- H-terminated Si(100)-(2×1) (initially one H per dimer atom) with 6.8 H atoms per nm² replaced by Cl, recoil ejection of SiCl from the surface, SiCl recoiling as a unit along the outward normal, bound to the surface by 3 Si–Si bonds, its Si initially 1.94 Å below the uppermost atom, 1.18 nm² supercell at 0 K: r2SCAN molecular dynamics (remark: not checked against measurements) estimated asymptotic outward kinetic energy of SiCl for an initial recoil energy of 9.526 eV 0.24 eV
- Cl/Si0.5Ge0.5(100)-(2×1) at a coverage of 1 Cl per dimer atom, recoil ejection of SiCl from the surface, COM kick to SiCl along the outward normal, 3 Si-Ge bonds to slab, group's Si at depth 2.03 Å from topmost atom, A_cell = 1.22 nm², T = 0 K: r2SCAN molecular dynamics (remark: not checked against measurements) estimated asymptotic outward kinetic energy of SiCl for an initial recoil energy of 7.69 eV 0.46 eV, estimated asymptotic outward kinetic energy of SiCl for an initial recoil energy of 8.155 eV 0.89 eV